Calculated properties

zincblende InP, Cd_In–Cd_In pair, charge -1, spin 1/2, about C2v symmetry, nucleus: In with 4 P at 2.55 to 2.57 Å, 6.4 Å from the atom with the most spin, mean of 2 alike; DD-PBE0 on HSE06 geometries (remark: probably depends on the cell's size; rough, as it's sensitive to the k-mesh; the isotropic part lacks core polarization); ¹¹⁵In isotropic hyperfine constant -28.1 MHz; ¹¹⁵In anisotropic HF coupling A_aniso (A∥ = A_iso + 2A_aniso) 5.51 MHz
bixbyite In2O3 in Ia-3, Mg on In's site next to Zn on In's site, charge -1, spin 1/2, on the In site with 6 O at a mean 2.18 Å and the In site with 6 O at a mean 2.19 Å, about C1 symmetry, nucleus: In with 6 O at 2.13 to 2.25 Å, 4.8 Å from the atom with the most spin; DFT-HSE06 (remark: this charge is never the stable one; the isotropic part lacks core polarization); ¹¹⁵In isotropic hyperfine constant -22.1 MHz; ¹¹⁵In anisotropic HF coupling A_aniso (A∥ = A_iso + 2A_aniso) 1.22 MHz